Computed values

Within r2SCAN+rVV10, CoNi<sub>2</sub>Be<sub>3</sub> [P-3m1, #164] is found to have a shear modulus of 143 GPa and a Young's modulus of 349 GPa.

BeSc4SiS3 [P3m1] was studied in DFT-r2SCAN, where its net magnetic moment equals 0.0 μB/atom.

Within r2SCAN+rVV10, the (10-14) face of LiBeSb [R3m, #160] (remark: may be polar) is found to have a surface energy of 0.9 J/m2.

Within DFT-r2SCAN, Ba<sub>3</sub>Al<sub>6</sub>Si<sub>2</sub>O<sub>16</sub> [C2, #5] is found to have a formation energy of -3.3 eV/atom.